Simulation summary

* gaseous Bi(NHtBu)3: PBE0-D3(BJ) permanent dipole moment 1.76 D, highest occupied molecular orbital (HOMO) energy -5.68 eV, computed E_LUMO − E_HOMO 5.38 eV, zero-point vibrational energy (ZPVE) 1083.2 kJ/mol, S°_298 655 J/(mol K), harmonic IR peak position of the most intense band 1248 cm⁻¹
* gaseous CF3SF5, name: trifluoromethylsulfur pentafluoride: ωB97M-V without VV10//ωB97X-D3(BJ) permanent dipole moment 0.49 D
* gaseous Cu(acac)(PF3), name: (acetylacetonato)(trifluorophosphine)copper: ωB97M-V without VV10//ωB97X-D3(BJ) permanent dipole moment 0.97 D
* gaseous TiMeF2, name: difluoro(methyl)titanium: ωB97M-V without VV10//ωB97X-D3(BJ) permanent dipole moment 1.17 D